{"formula": "a free-standing (001) film of 6 cation layers cut from polar orthorhombic (Pca21) ZrO2", "case": "polar axis c, with 1 H2O taken up on each face per 27 Å² cell, faces named by its polarization as cut", "xc": "r2SCAN on r2SCAN+rVV10 geometries", "remark": "the same calculation in r2SCAN+rVV10 missed its lab check; the film left that phase as it relaxed, and what it became depends on the search; rough, as the bare film leaves this phase", "mean H2O uptake energy per molecule, relative to the adsorbate-free film (negative if downhill) [eV]": -1.632}
{"formula": "isolated slab with 8 metal-atom layers built from bulk ferroelectric Pca21 Hf0.5Zr0.5O2 in the (101) orientation", "case": "polar axis: c, cation order: alternating Hf/Zr planes, cell: 1×2 (74 Å²), adsorbates per cell: 3 OH⁻ (positive face) and 3 H⁺ (negative face)", "xc": "r2SCAN+rVV10", "remark": "not checked against measurements; includes the effect of the field from its faces' net charge; the bare film is only metastable", "reaction energy relative to the bare film per pair of charges added to the surfaces, with uptake of H2O (negative if favorable) [eV]": -2.699}
{"formula": "a free-standing (101) film of 5 cation layers cut from tetragonal (P42/nmc) HfO2", "case": "indexed on a 3.6 × 3.6 × 5.2 Å cell, with 3 NH3 taken up on each face per 45 Å² cell", "xc": "r2SCAN+rVV10", "remark": "not checked against measurements; the bare film is only metastable; it may have no barrier to the lower form; only metastable", "mean NH3 uptake energy per molecule, relative to the adsorbate-free film (negative if downhill) [eV]": -1.106}